[PET-MAD-S 1.6+D3(BJ) (machine-learned potential)] AlCuTe2 (P3m1), -0.5% biaxial strain in the (0001) plane: volume per atom = 27 Å³ per atom